* FeZrCl6 in P-31c: r²SCAN+U (remark: the magnetic order is undecided) net moment 0.00 μB/atom
* Sc2S3-type lutetium(III) selenide: r²SCAN+rVV10 volume 26.5 Å³/atom
* Mn3Ti2V3O12 in P1, triclinic: r²SCAN+rVV10 largest atomic moment 3.96 μB, magnetisation 0.11 T, lead of parallel spins over the best other order -23 meV per magnetic atom
* Cs2Cd3Te4 in P42/mcm: r²SCAN+rVV10 density 5.49 g/cm³, energy above competing phases 20 meV/atom, cohesive energy 2.58 eV/atom; vs expt.: Cs2Cd3Te4 (phase not stated): density = 5.54 g/cm³